Simulation summary

According to r2SCAN+rVV10, KWSbO6 [Ima2] has a net magnetic moment μ of 0.0 μ_B/atom.
According to r2SCAN+rVV10, copper germanium telluride (Cu2GeTe3) [Imm2] has a net magnetic moment μ of 0.0 μ_B/atom.
At the r2SCAN level, TbHf2Co9 [R-3m] (remark: 4f moments left out) shows a net magnetic moment μ of 1.0 μ_B/atom.
At the r2SCAN+U level, Sr11CaCo6Si12O42 [P1] shows a net magnetic moment μ of 0.0 μ_B/atom.
At the PBEsol level, Rb3BaNb4(PO4)8 [C2/m] (remark: the magnetic order is undecided) shows a net magnetic moment μ of 0.0 μ_B/atom.
At the r2SCAN level, Mg5ZrPd6 [Immm] shows a net magnetic moment μ of 0.0 μ_B/atom.
According to HSE06, Zn4Fe4CrRh3O16 [C2/m] has a net magnetic moment μ of 0.1 μ_B/atom.
At the r2SCAN+rVV10 level, Tl4GeI6 [P4/mnc] shows a net magnetic moment μ of 0.0 μ_B/atom.
According to r2SCAN, HfTiO4 [P-421m] has a net magnetic moment μ of 0.0 μ_B/atom.
According to r2SCAN+rVV10, RbAg3Te2 [C2/m] has a net magnetic moment μ of 0.0 μ_B/atom.
According to HSE06, AgMgGaSe3 [C222] has a net magnetic moment μ of 0.0 μ_B/atom.
At the r2SCAN level, Ba2GaSnN [P21/m] shows a net magnetic moment μ of 0.0 μ_B/atom.
According to r2SCAN+rVV10, TiTa4Nb4 [I4/mmm] has a net magnetic moment μ of 0.0 μ_B/atom.
According to r2SCAN+rVV10, Tb5Se4 [R-3m] (remark: 4f moments left out) has a net magnetic moment μ of 0.0 μ_B/atom.
According to r2SCAN, CuSe2 [Pa-3] has a net magnetic moment μ of 0.0 μ_B/atom.
At the HSE06+D3 level, AgCuAl2Te4 [I-4] shows a net magnetic moment μ of 0.0 μ_B/atom.